formula	functional	result
second configuration of the Σ3(111) grain boundary in molybdenum	PET-MAD (a learned potential)	E$_{GB}$ 2.15 J/m^2; excess volume ΔV/A 0.215 Å
substitutional In on Si site 2 of plane 3, with 4 Si nearest neighbors, in sample 9 of an amorphous Ti$_{0.50}$Si$_{0.50}$ contact to Si	a tunnelling model on r2SCAN (VASP, relaxed, spin orbit: False)	log10(contact resistivity in ohm-cm²) -8.90
a Σ5(210) grain boundary in Cu with C in hole 1	r2SCAN (VASP, on a learned potential's structure, mesh ang: 32)	average segregation energy per defect -0.808 eV; E$_{GB}$ 0.11 J/m^2
C migration along O-Si⁴⁺-NH (NH substituting for O) at a thick Si(001)/SiO$_{2}$ interface under +6.0% strain (model A, site 18, Si-O-Si angles 136° and 129°)	HSE06 (VASP, on a learned potential's structure)	energy of formation relative to the atom in the silicon crystal 4.11 eV; migration barrier height ΔE$_{m}$ 2.53 eV
the insertion of SiCl2 into H3Si-SnH3	OrbMol (a learned potential, on PBE0 structures)	energy barrier of the insertion reaction 90.41 kJ mol⁻¹; ΔE$_{r}$ -129.47 kJ mol⁻¹; S–T gap of the attacking species 242.71 kJ mol⁻¹
atomic oxygen on a +5% strained Ir(111) surface	r2SCAN (our DFT code, free layers: 2, layers: 4)	E$_{ad}$ of O at 1/4 ML coverage -2.47 eV; work function change at 1/4 ML -0.07 eV; perpendicular O–substrate stretch at θ = 1/4 ML 409 cm^-1
single H atom hopping along the O–Si⁴⁺–O linkage around site no. 30 (θ(Si–O–Si) = 153°, 157°) at the model B Si(001)–SiO$_{2}$ interface subjected to +1.0% strain	HSE06	energy of formation relative to the atom in the silicon crystal 0.36 eV; net energy change on hopping 0.0253 eV; migration barrier height ΔE$_{m}$ 0.972 eV
monolayer Mo/W(110) surface with oxygen adsorbed from 1000 L of O$_{2}$ at 250 K	the mean of r2SCAN and BEEF-vdW	differential E$_{ads}$(O) at final coverage -3.26 eV; integral adsorption energy per O atom -3.82 eV